Within LDA, rhombohedral Ag₂AuSr in R3m is found to have a density of states within about 0.2 eV of the Fermi level of 0.333 states/eV per atom, a mean Fermi velocity of 8.032 10⁵ m/s, a shear modulus (Hill average) of 27.21 GPa, a Young's modulus (Hill average) of 71.31 GPa, an elastic constant C11 of 136.4 GPa and an elastic constant C12 of 63.14 GPa.